Ta4CN (C2/m, No. 12), V_Ta^0 defect (next to 1 C and 2 N), 36 atoms/cell by PBEsol => density of states within about 0.4 eV of the Fermi level 0.340 states/eV per atom
NbTa2AsP2 (Amm2, No. 38), (010) slab, slab thickness = 14.9 Å by vdW-DF => calculated band gap 0.00 eV
SnVS4 (C2/m, No. 12), free-standing 2D crystal, 1 layer thick by rVV10 (remark: doubtful) => work function 6.15 eV
MnCa2SbO6 (P2_1/m, No. 11), Fe_Mn defect, substituted fraction x = 1/4 by LDA (remark: not the ground state) => net spin moment of the cell 17 μB, largest spin moment on one atom 4.029 μB
NbTaCu3O8 (P1, No. 1) by AM05 (remark: not the ground state) => calculated band gap 0.00 eV
K2Ag2GeS4 (Fddd), (001) surface, 10.4 Å film by HSE06 => surface energy 0.18 J/m²
PdCoAs6 (C2/m, No. 12) by HSE06 (remark: doubtful) => density of states within about 0.4 eV of the Fermi level 0.302 states/eV per atom
stannite Cu2ZnGeSe4 (I-42m), Sn substituting for Zn, 1 in 4 by PBEsol => calculated gap between filled and empty levels 0.000 eV
MgMnAu2 (P4/mmm) by MACE-MPA-0 (machine-learned potential) => volume 17.3 Å³ per atom
TaBa2N3 (C2/c, No. 15), C_N defect (site 1 of 4), substituted fraction x = 1/12 by HSE06 => lattice constant a 6.230 Å, lattice constant b 11.83 Å, lattice constant c 13.35 Å, mean distance from the doped site to its 2 nearest neighbours 2.067 Å, change in volume per atom 1.386 %
Ir5Mg2B2As (P4/mbm, No. 127) by optB88-vdW => density of states within about 0.4 eV of the Fermi level 0.282 states/eV per atom
YZr2Ga9 (P4/mmm), Ti substituting for Zr, 1 in 4 by LDA => density of states within about 0.4 eV of the Fermi level 0.405 states/eV per atom
PtIrLaSi2 (P4/nmm, No. 129), (100) slab, slab thickness = 6.3 Å by PBEsol => density of states within about 0.2 eV of the Fermi level 0.794 states/eV per atom
ZnCu2AgSc4 (R-3m, No. 166), V_Zn^0 defect, 32 atoms/cell by PBEsol => density of states within about 0.4 eV of the Fermi level 0.946 states/eV per atom
AlNb2C MAX phase, Cd_Al defect, substituted fraction x = 1/8 by PBEsol => substitution energy 1.03 eV
Cu2SiTe3 (Cc), (010) surface, 18.7 Å film by WC => calculated band gap 0.00 eV
ordered Ga0.875Al0.125Sb (Pmm2, No. 25) by RS-DDH+SOC => calculated widest gap near the Fermi level 0.341 eV, calculated gap between filled and empty levels 0.341 eV
AlPdPt6 (P4/mmm, No. 123) by HSE03 => density of states within about 0.4 eV of the Fermi level 0.733 states/eV per atom
Sn2TiS4Te2 (Cm, No. 8) by HSE06+D3(BJ) => calculated band gap 0.00 eV
GaIr2Ta (I4/mmm, No. 139) by PET-MAD-S 1.6 (machine-learned potential) => bulk modulus 242 GPa
RuNbP (Pnma, No. 62), (010) slab, slab thickness = 5.6 Å by r2SCAN => surface energy 2.64 J/m²
Al2WTi3C2 (P3m1, No. 156) by LDA => density of states within about 0.4 eV of the Fermi level 0.400 states/eV per atom
ZnNaCsS2 (C2/c, No. 15) by LDA (remark: without LO-TO splitting) => highest zone-center phonon 344 cm⁻¹
stannite AZTS, Cr_Ag defect, 10% Cr doping by PBEsol (remark: doubtful: the moment doesn't fit the electron count, so bands are partly filled on this k-mesh) => net spin moment of the cell 4.75 μB, largest spin moment on one atom 3.408 μB
In2Al3P5 (C2), (100) surface, 13.3 Å film by HSE06 => calculated smallest direct gap 1.892 eV
copper(II) titanate (P-1, No. 2), Ti_Cu^0 defect, 30-site supercell, all Δμ = 0 relative to the elemental phases by r2SCAN+rVV10 (remark: doubtful: it includes the strain energy of another functional's geometry) => formation energy -6.06 eV
ordered Ga0.75Al0.25P0.5Sb0.5 (Amm2, No. 38) by r2SCAN => lattice constant a 4.099 Å, lattice constant b 8.189 Å, lattice constant c 11.63 Å
HgGeS, (11-20) film, about 9 Å thick by HSE06 (remark: doubtful: this k-mesh is coarse for a metal) => electron affinity 4.22 eV
AlAuTa2 (P4mm, No. 99), (110) slab, slab thickness = 8.0 Å by EAM (force field) => surface energy 1.35 J/m²
NiCo3Ti2Si2Ge2 (C2, No. 5) by HSE06 => calculated band gap 0.00 eV
ordered ZnIn1.5Al0.5O4 (R-3m, No. 166), V_O^0 defect (next to 3 In and 1 Zn), 28-site supercell, all Δμ = 0 relative to the elemental phases by HSE06 => formation energy 4.15 eV
Ti4BN2 (Cmcm, No. 63), V_Ti^0 defect (next to 3 N), 42 atoms/cell by WC => density of states within about 0.4 eV of the Fermi level 0.514 states/eV per atom